Calculated properties

Formula; Space group; Theory; Remark; Result
La4RuCuAu2; Pmm2; PET-OMAD-S (machine-learned potential); -; "frequency of the highest optical mode at Γ in the computed cell 142.8 cm-1; mixing energy relative to La4RuCu3 and La4RuAu3 in the Pmm2 structure 8.788 meV atom⁻¹"
NaBaSr3Ta3O12; R-3m; PBEsol; -; frequency of the highest optical mode at Γ in the computed cell 852.8 cm-1
CsRb2Na15As6; P31m; PBEsol; -; "frequency of the highest optical mode at Γ in the computed cell 221.6 cm-1; mixing energy relative to RbNa5As2 and CsNa5As2 in the P3m1 structure 1.438 meV atom⁻¹"
TaTi4Pt3; Cmmm; MACE-MPA-0 (machine-learned potential); doubtful: it relaxed to a cell whose proportions differ from the given one's by over 8%; "frequency of the highest optical mode at Γ in the computed cell 226.1 cm-1; mixing energy relative to Ta5Pt3 and Ti5Pt3 in the Cmmm structure -11.21 meV atom⁻¹"